## PtCoGe, (010)-oriented slab, about 9 Å thick (on the ordered crystal's own axes), with Ni for the outermost Co
DFT-r2SCAN results
remark: doubtful
work function: 4.95 eV

## monoclinic Zn6SeTe5 (No. 8), zinc-site mercury (site 3 of 6), 1 in 18
r²SCAN+rVV10 results
substitution energy: 0.95 eV

## monoclinic Nb8ReWMo2 (No. 12)
MACE-MPA-0 (machine-learned potential) results
shear modulus (Hill average): 60.40 GPa
Young's modulus (Hill average): 166.7 GPa
highest zone-centre vibration of the computed cell: 244.2 cm⁻¹
energy of mixing from Nb4WMo and Nb4ReMo in the Cmmm structure: -2.292 meV/atom
Poisson's ratio (Hill average): 0.380
longitudinal speed of sound in a polycrystal: 5.438 km/s

## C3NH5Br (P-1), sheet, 2 layers
rVV10 results
cleavage energy: 0.37 J/m2

## SrCaTe4 (P4/nbm), (100) surface, 10.3 Å film
sX-LDA results
ionization energy: 5.30 eV

## tetragonal NbW2Mo4(100) surface (No. 107), 7.9 Å film
DFT-r2SCAN results
work function: 3.97 eV

## monoclinic Ga4AlN3P2 (No. 5), gallium-site indium (4-fold site), 1 in 12
DFT-r2SCAN results
calculated widest gap near the Fermi level: 1.659 eV
calculated gap between filled and empty levels: 1.659 eV

## monoclinic In2HfCl2Br4(001) surface (No. 12), 6.0 Å film
DFT-PBEsol results
calculated band gap: 2.56 eV